First-principles data

Compound & Symmetry & Case & Functional & Remark & Lowest Γ-point phonon frequency excluding acoustic modes (imaginary reported as negative) [cm⁻¹] \\
\hline
Al2NP & P3m1 & -2.4% uniaxial strain along [1-100] & PW91 & doubtful: the k-mesh, or the interpolation on it, may be too coarse & 147.3 \\
MgPbSSe & R3m & - & PET-MAD-S 1.6 (machine-learned potential) & - & 68.42 \\
LaGa₂ & P6/mmm & -0.75% biaxial strain parallel to (0001) & PET-OMat-S (machine-learned potential) & - & 52.82 \\
Ag2VNbO6 & Fm-3m & - & SevenNet-0 (machine-learned potential) & - & -224.6 \\